DFT results

| Formula | System | Theory | Remark | Result |
|---|---|---|---|---|
| a-SiO₂ with a surface OH coverage of 4.1 per nm² | reaction O-H* + Ru(EtCp)2 → O-Ru(EtCp)* + EtCpH (Ru(EtCp)2 = bis(ethylcyclopentadienyl)ruthenium) at a full inhibitor layer of CF3COOH (bound by CF3COOH + OH* → C2O2F3* + H2O; 3.4 per nm²), less one molecule per cell,, A = 1.45 nm², P = 10 Pa | transition-state theory on HSE06-D3(BJ)//r²SCAN+rVV10 | not checked against measurements; an unconfirmed saddle; one patch of a glass that a learned potential made; the slab has a lower form; with estimated vibrations | Arrhenius activation energy of the reaction from the adsorbed state at 250 °C 2.90 eV; lg(k/s⁻¹) for the reaction starting from the adsorbed state, 250 °C -16.8; log10 of the backward rate constant (s⁻¹) at 250 °C 7.1; base-10 logarithm of the reactive sticking coefficient, 250 °C -28.5 |
| a-Si₃N₄ surface bearing 4.3 NH₂ groups and 4.3 NH groups per nm² | reaction N-H* + Ru(EtCp)2 → N-Ru(EtCp)* + EtCpH (Ru(EtCp)2 = bis(ethylcyclopentadienyl)ruthenium) at a full inhibitor layer of CF3COOH (bound by CF3COOH + NH2* → C2O2F3* + NH3; 3.4 per nm²), A = 1.16 nm², P = 10 Pa | transition-state theory on optB88-vdW//r²SCAN+rVV10 | not checked against measurements; its edge-sharing tetrahedra may be unusually reactive; one patch of a glass that a learned potential made; the slab has a lower form; with estimated vibrations | Arrhenius activation energy of the reaction from the adsorbed state at 250 °C 3.79 eV; lg(k/s⁻¹) for the reaction starting from the adsorbed state, 250 °C -23.6; log10 of the backward rate constant (s⁻¹) at 250 °C 2.6; base-10 logarithm of the reactive sticking coefficient, 250 °C -33.7 |
| Ru(0001)-(2×2)-O (0.25 ML, hcp sites) | reaction H2 → H* + H* (on the surface's metal atoms), A = 1.01 nm², P = 10 Pa | transition-state theory on rev-vdW-DF2//r²SCAN+rVV10 | r2SCAN+rVV10 missed its lab check on barriers | Arrhenius activation energy of the reaction from the adsorbed state at 250 °C 0.05 eV; lg(k/s⁻¹) for the reaction starting from the adsorbed state, 250 °C 12.4; log10 of the backward rate constant (s⁻¹) at 250 °C 11.3; base-10 logarithm of the reactive sticking coefficient, 250 °C 0.0 |
| bare W(110) | reaction HfCp(OMe)3 → C8H13HfO3* + H* (by C-H scission; HfCp(OMe)3 = (cyclopentadienyl)trimethoxohafnium) at a full inhibitor layer of acetylacetone (enol) (bound by Hacac → C5H7O2* + ½ H2; 2.7 per nm²), 1.48 nm² cell, gas at 10 Pa | transition-state theory on r²SCAN+rVV10 | not checked against measurements; with estimated vibrations | Arrhenius activation energy of the reaction from the adsorbed state at 250 °C 1.11 eV; log10 A (s⁻¹), reaction from the adsorbed state, 250 °C 7.1; lg(k/s⁻¹) for the reaction starting from the adsorbed state, 250 °C -3.6; log10 of the backward rate constant (s⁻¹) at 250 °C 6.7; base-10 logarithm of the reactive sticking coefficient, 250 °C -16.6 |
| a-Al₂O₃ with a surface OH coverage of 7.2 per nm² | reaction O-H* + WOCl4 → O-WOCl3* + HCl, A = 1.11 nm², P = 10 Pa | transition-state theory on r²SCAN+rVV10 | this method missed its lab check on sticking probabilities; a higher saddle may lie on the way; includes a surface proton's move; one patch of a glass that a learned potential made; other bonds change too; the slab has a lower form | Arrhenius activation energy of the reaction from the adsorbed state at 250 °C 0.28 eV; log10 A (s⁻¹), reaction from the adsorbed state, 250 °C 13.3; lg(k/s⁻¹) for the reaction starting from the adsorbed state, 250 °C 10.6 |
| a-HfO₂ with a surface OH coverage of 6.7 per nm² | reaction PCl3 → PCl2* + Cl*, A = 1.19 nm², P = 10 Pa | transition-state theory on ωB97M-V//r²SCAN+rVV10 | r2SCAN+rVV10 missed its lab check on sticking probabilities; an unconfirmed saddle; one patch of a glass that a learned potential made; other bonds change too; with estimated vibrations | Arrhenius activation energy of the reaction from the adsorbed state at 250 °C 0.44 eV; lg(k/s⁻¹) for the reaction starting from the adsorbed state, 250 °C 6.6; log10 of the backward rate constant (s⁻¹) at 250 °C -4.8; log10 of the forward rate per site in s⁻¹ at 250 °C, ignoring the reverse reaction 1.9 |